Computed values

Formula, Space group, Method, Remark, Result
MgPtRhIn intermetallic, #216, PET-OMAD-S (machine-learned potential), -, enthalpy of formation -0.6 eV/atom
La3Cd2 intermetallic, #139, SOGGA, -, electronic density of states near the Fermi level (within about 0.4 eV) 1.024 states/eV per atom
Ti3W3Au2, R32, WC, doubtful: it includes the strain energy of another functional's geometry, enthalpy of formation -0.1 eV/atom
Sc2TeSe3, P-4m2, r²SCAN, doubtful: it includes the strain energy of another functional's geometry, enthalpy of formation -1.3 eV/atom